crystal & case & theory & remark & ¹⁷O QCC (C_Q) [MHz] \\
\hline
a-InGaZnO$_{4}$ model prepared by cooling at 270 K/ps & O atom (bonded to 1 In, 2 Ga and 1 Zn at 1.92 to 2.23 Å), pristine structure from quench run 1 & LAK on r²SCAN geometries & such values missed their lab check; a learned potential made the glass & -2.38 \\